First-principles data

Compound & Case & Method & Remark & Result \\
\hline
a Si dangling bond (backed by three O) near the interface of SiO2 on Si0.75Ge0.25(001) strained to Si & 3.6 Å into the amorphous SiO2 from interface 2, total charge +1, reaction: Si-H → bare Si + H on a nearby anion & HSE06 + transition-state theory with a kT/h prefactor & one path at one site in one model; a carrier stays in the bands, so the reacting atoms have another charge; this method missed its lab check & log10 of the zero-point-energy-corrected forward reaction frequency in Hz (s⁻¹) at 125 °C -33.5; log10 of the zero-point-energy-corrected forward reaction frequency in Hz (s⁻¹) at 400 °C -14.3; zero-point-corrected log10 of the reverse reaction rate in s⁻¹ at 125 °C -0.8; zero-point-corrected log10 of the reverse reaction rate in s⁻¹ at 400 °C 5.0 \\
Ge dangling bond with three Ge back-bonds in the near-interface region of Ge(001) covered by HfO2 & 0.7 Å into the Ge from interface 2, the lower (001) face of Ge against HfO2, total charge 0, reaction: Ge-H → bare Ge + H on a nearby anion & r2SCAN + transition-state theory with a kT/h prefactor & one path at one site in one model; not checked against measurements & log10 of the zero-point-energy-corrected forward reaction frequency in Hz (s⁻¹) at 125 °C 5.4; log10 of the zero-point-energy-corrected forward reaction frequency in Hz (s⁻¹) at 400 °C 8.7; zero-point-corrected log10 of the reverse reaction rate in s⁻¹ at 125 °C -1.7; zero-point-corrected log10 of the reverse reaction rate in s⁻¹ at 400 °C 4.5 \\
O vacancy near the polar 4H-SiC/SiO2 interfaces (model 3) & 1.9 Å into the amorphous SiO2 from interface 1, the Si face, (0001), of 4H-SiC against SiO2, total charge 0, reaction: Si-Si + H2 → Si-H + H-Si & r2SCAN + transition-state theory with a kT/h prefactor & one path at one site in one model; the reactants have a lower arrangement; not checked against measurements & log10 of the zero-point-energy-corrected forward reaction frequency in Hz (s⁻¹) at 125 °C -9.4; log10 of the zero-point-energy-corrected forward reaction frequency in Hz (s⁻¹) at 400 °C -0.1 \\
regular Si-O bond near the interface of HfO2/nitrided SiO2 on Si(001) & 1.4 Å into the amorphous SiO2 from interface 2, the first interface of SiO2 with HfO2, total charge 0, reaction: Si-O + H2 → Si-H + H-O & r2SCAN + transition-state theory with a kT/h prefactor & one path at one site in one model; an end point may not be fully relaxed; the path dips below its start; the reactants have a lower arrangement; not checked against measurements & log10 of the zero-point-energy-corrected forward reaction frequency in Hz (s⁻¹) at 125 °C -14.4; log10 of the zero-point-energy-corrected forward reaction frequency in Hz (s⁻¹) at 400 °C -3.0 \\
Si(001)/SiO2 interface & Si dangling bond (backed by three Si, a centre of the Pb family) near the interface, 0.9 Å into the Si from interface 1, total charge 0, reaction: Si-H + H2O → Si-OH + H2 & r2SCAN + transition-state theory with a kT/h prefactor & one path at one site in one model; the reactants have a lower arrangement; not checked against measurements & log10 of the zero-point-energy-corrected forward reaction frequency in Hz (s⁻¹) at 125 °C -1.6; log10 of the zero-point-energy-corrected forward reaction frequency in Hz (s⁻¹) at 400 °C 4.5 \\
O vacancy in the vicinity of the a-InGaZnO4/a-SiO2 interface & 0.8 Å into the amorphous InGaZnO4 from interface 1, total charge +2, reaction: among the atoms of H in the O vacancy + H on a nearby anion, a step that breaks Zn-O, Zn-O, O-H and Si-H and forms Ga-O, Zn-O, Zn-O, O-H and Si-H & r2SCAN + transition-state theory with a kT/h prefactor & one path at one site in one model; a more direct path may be much lower; an end point may not be fully relaxed; only one step of a longer route, starting from an intermediate; the reactants have a lower arrangement; not checked against measurements & log10 of the zero-point-energy-corrected forward reaction frequency in Hz (s⁻¹) at 125 °C 3.2; log10 of the zero-point-energy-corrected forward reaction frequency in Hz (s⁻¹) at 400 °C 7.4 \\
an O vacancy near the interface of amorphous ZrO2 on amorphous Al2O3 & 0.9 Å into the amorphous Al2O3 from interface 1, total charge +2, reaction: H in the O vacancy + H on a nearby anion → the vacancy + H2 & HSE06 + transition-state theory with a kT/h prefactor & one path at one site in one model; an end point may not be fully relaxed; may include a change elsewhere in the stack; not checked against measurements & log10 of the zero-point-energy-corrected forward reaction frequency in Hz (s⁻¹) at 125 °C 4.6; log10 of the zero-point-energy-corrected forward reaction frequency in Hz (s⁻¹) at 400 °C 8.2 \\
a Si dangling bond (backed by three O) near the interface of SiO2 on Si0.5Ge0.5(001) strained to Si & 3.6 Å into the amorphous SiO2 from interface 2, total charge 0, reaction: Si-F + H2O → Si-OH + HF & HSE06 + transition-state theory with a kT/h prefactor & one path at one site in one model; not checked against measurements & log10 of the zero-point-energy-corrected forward reaction frequency in Hz (s⁻¹) at 125 °C -1.6; log10 of the zero-point-energy-corrected forward reaction frequency in Hz (s⁻¹) at 400 °C 4.6 \\
a regular Ga-O bond near the interface of amorphous SiO2 on β-Ga2O3(-201) & 0.0 Å into the β-Ga2O3 from interface 1, total charge 0, reaction: Ga-O + HCl → Ga-Cl + H-O & HSE06 + transition-state theory with a kT/h prefactor & one path at one site in one model; the bonds that change differ from those named; not checked against measurements & log10 of the zero-point-energy-corrected forward reaction frequency in Hz (s⁻¹) at 125 °C -3.6; log10 of the zero-point-energy-corrected forward reaction frequency in Hz (s⁻¹) at 400 °C 3.4; zero-point-corrected log10 of the reverse reaction rate in s⁻¹ at 125 °C -5.4; zero-point-corrected log10 of the reverse reaction rate in s⁻¹ at 400 °C 2.3 \\
N dangling bond (backed by three Ga) near the interface of HfO2 on GaN(0001) & 1.2 Å into the GaN from interface 2, the N face, (000-1), of GaN against HfO2, total charge 0, reaction: N-H → bare N + H on a nearby anion & HISS + transition-state theory with a kT/h prefactor & one path at one site in one model; not checked against measurements & log10 of the zero-point-energy-corrected forward reaction frequency in Hz (s⁻¹) at 125 °C -13.9; log10 of the zero-point-energy-corrected forward reaction frequency in Hz (s⁻¹) at 400 °C -2.7; zero-point-corrected log10 of the reverse reaction rate in s⁻¹ at 125 °C 6.8; zero-point-corrected log10 of the reverse reaction rate in s⁻¹ at 400 °C 9.5 \\
ordinary Al–O bond near the interface between the Al2O3 film and the In0.5Ga0.5As(110) surface & 1.8 Å into the amorphous Al2O3 from interface 1, the upper (110) face of In0.5Ga0.5As against Al2O3, total charge 0, reaction: Al-O + H2 → Al-H + H-O & r2SCAN+rVV10 + transition-state theory with a kT/h prefactor & one path at one site in one model; may include a change elsewhere in the stack; not checked against measurements & log10 of the zero-point-energy-corrected forward reaction frequency in Hz (s⁻¹) at 125 °C 1.8; log10 of the zero-point-energy-corrected forward reaction frequency in Hz (s⁻¹) at 400 °C 6.6 \\
regular Si-O bond adjacent to the Si4O5N2/Si(001) interface & 1.4 Å into the amorphous Si4O5N2 from interface 1, total charge 0, reaction: among the atoms of Si-O + HF, a step that breaks F-H and forms Si-F and O-H & HSE06 + transition-state theory with a kT/h prefactor & one path at one site in one model; a more direct path may be much lower; not checked against measurements & log10 of the zero-point-energy-corrected forward reaction frequency in Hz (s⁻¹) at 125 °C -8.6; log10 of the zero-point-energy-corrected forward reaction frequency in Hz (s⁻¹) at 400 °C 0.4; zero-point-corrected log10 of the reverse reaction rate in s⁻¹ at 125 °C -1.0; zero-point-corrected log10 of the reverse reaction rate in s⁻¹ at 400 °C 4.9 \\
O vacancy near the SiO2/GaN interface, polar faces of GaN & 5.5 Å into the amorphous SiO2 from interface 2, the N face, (000-1), of GaN against SiO2, total charge 0, reaction: Si-Si + H2 → Si-H + H-Si & r2SCAN+rVV10 + transition-state theory with a kT/h prefactor & one path at one site in one model; may include a change elsewhere in the stack; not checked against measurements & log10 of the zero-point-energy-corrected forward reaction frequency in Hz (s⁻¹) at 125 °C -11.4; log10 of the zero-point-energy-corrected forward reaction frequency in Hz (s⁻¹) at 400 °C -1.2; zero-point-corrected log10 of the reverse reaction rate in s⁻¹ at 125 °C -26.1; zero-point-corrected log10 of the reverse reaction rate in s⁻¹ at 400 °C -9.9 \\
an O vacancy near the interface of Al2SiO5 on GaN(0001) & 2.4 Å into the amorphous Al2SiO5 from interface 1, the Ga face, (0001), of GaN against Al2SiO5, total charge 0, reaction: Si-Si + H2 → Si-H + H-Si & r2SCAN + transition-state theory with a kT/h prefactor & one path at one site in one model; the reactants have a lower arrangement; not checked against measurements & log10 of the zero-point-energy-corrected forward reaction frequency in Hz (s⁻¹) at 125 °C 8.1; log10 of the zero-point-energy-corrected forward reaction frequency in Hz (s⁻¹) at 400 °C 10.3 \\